DFT results

BiPd2ZrS6 in P2/m / r2SCAN+rVV10 / largest site-resolved magnetic moment: 0.66 Bohr magnetons / volume magnetization μ_0M: 0.01 T / spin polarization ratio at the Fermi energy (absolute value): 4 % / energetic preference for ferromagnetism over the lowest-lying alternative ordering: -8 meV per magnetic atom
LaThC in No. 164 / r2SCAN+rVV10 / crystal density: 8.52 g/cm^3 / atomization energy per atom: 6.34 eV per atom
AlHfBO5 in No. 14 / DFT-r2SCAN / crystal density: 6.36 g/cm^3 / decomposition energy ΔE_d (compound minus competing phases): 119 meV per atom / atomization energy per atom: 6.95 eV per atom
Y2BiCl in P63/mmc / DFT-r2SCAN / net magnetic moment μ: 0.00 μB per atom
Be6SiP2S in No. 115, (1 0 2) facet / r2SCAN+rVV10 (remark: may be polar) / surface energy: 0.94 J/m^2
PbF2 in I41/amd / DFT-r2SCAN / net magnetic moment μ: 0.00 μB per atom
Nd2Co3Ga in No. 166 / DFT-r2SCAN / E_form: -0.12 eV per atom
Sr4SnO5 in No. 1 / DFT-r2SCAN / volume per atom: 17.1 Å^3/atom
ScTi4P5 in No. 194 / r2SCAN+rVV10 / volume per atom: 15.9 Å^3/atom
YIn2N3 in No. 36 / DFT-r2SCAN / crystal density: 6.10 g/cm^3 / decomposition energy ΔE_d (compound minus competing phases): 83 meV per atom / atomization energy per atom: 4.52 eV per atom
CdGa2SnSb4 in No. 82, start: HSE06 / G0W0 from HSE06 with spin-orbit coupling / G0W0 class margin: 0.05 eV / E_inv (G0W0, negative for inverted bands): 0.05 eV
Ba2NiAs2 in No. 14 / DFT-r2SCAN / E_form: -1.03 eV per atom
ZrTiO4 in Pca21, (121) surface / DFT-r2SCAN / surface energy: 1.27 J/m^2
Sb in No. 166 / r2SCAN+D4 / E_form: 0.04 eV per atom; vs experiment: Sb (amorphous, IV, explosive): formation enthalpy 2.54 kcal/mol (298 K, relative to crystalline Sb III)
Hf2Ti3C4 in No. 12, (0 0 1) facet / DFT-r2SCAN / surface energy: 2.34 J/m^2
Ti2Au5As2 in No. 12 / r2SCAN+rVV10 / net magnetic moment μ: 0.00 μB per atom